With DFT-PBE, we obtain for In<sub>4</sub>Sb<sub>3</sub>P in P-43m, no. 215 (remark: doubtful) a shear modulus (Hill average) of 15.59 GPa, a Young's modulus (Hill average) of 41.62 GPa, an elastic constant C11 of 57.83 GPa, an elastic constant C12 of 34.27 GPa, an elastic constant C44 of 18.80 GPa and a highest zone-centre vibration of the computed cell of 257.8 cm⁻¹.
Calculations on Sn<sub>3</sub>Cu<sub>2</sub>Ag<sub>2</sub>Ni<sub>8</sub>Sb in I4/mmm, no. 139 with PET-OMat-S (machine-learned potential) yield a shear modulus (Hill average) of 32.17 GPa, a Young's modulus (Hill average) of 89.64 GPa, a highest zone-centre vibration of the computed cell of 236.8 cm⁻¹, an energy of mixing from Ni4AgCuSn2 and Ni4AgCuSb2 in the P4/mmm structure of -8.920 meV/atom and a Poisson's ratio (Hill average) of 0.393.
With DFT (LDA), we obtain for B<sub>2</sub>AsN in P-4m2, no. 115 a shear modulus (Hill average) of 189.9 GPa, a Young's modulus (Hill average) of 439.4 GPa, an energy of mixing from BAs and BN in the F-43m structure of 704.5 meV/atom, a Poisson's ratio (Hill average) of 0.157, a longitudinal speed of sound in a polycrystal of 9.669 km/s and a transverse speed of sound in a polycrystal of 6.166 km/s.
Calculations on YPtZn in I4mm with MACE-MPA-0 (machine-learned potential) yield a shear modulus (Hill average) of 18.96 GPa, a Young's modulus (Hill average) of 53.24 GPa, an elastic constant C11 of 118.6 GPa, an elastic constant C12 of 66.69 GPa, an elastic constant C13 of 80.28 GPa and an elastic constant C33 of 151.9 GPa.
With DFT-PBE, we obtain for ScYN<sub>2</sub> in P4/mmm, no. 123 a shear modulus (Hill average) of 133.3 GPa, a Young's modulus (Hill average) of 318.9 GPa, an elastic constant C11 of 353.4 GPa, an elastic constant C12 of 78.41 GPa, an elastic constant C13 of 91.02 GPa and an elastic constant C33 of 349.2 GPa.
Calculations on Ge<sub>7</sub>Si<sub>5</sub> in P3m1, no. 156 with GFN1-xTB (tight binding) yield a shear modulus (Hill average) of 36.24 GPa, a Young's modulus (Hill average) of 93.58 GPa, an elastic constant C11 of 130.1 GPa, an elastic constant C12 of 55.02 GPa and an elastic constant C13 of 39.36 GPa.
With MACE-MPA-0+D3(BJ) (machine-learned potential), we obtain for ZrHfBr<sub>8</sub> in P2, no. 3 a shear modulus (Hill average) of 7.12 GPa, a Young's modulus (Hill average) of 17.64 GPa, a highest zone-centre vibration of the computed cell of 283.5 cm⁻¹ and a Poisson's ratio (Hill average) of 0.239.
With Stillinger-Weber (force field), we obtain for Zn<sub>5</sub>SSe<sub>3</sub>Te in Imm2, no. 44 a shear modulus (Hill average) of 31.52 GPa and a Young's modulus (Hill average) of 83.23 GPa.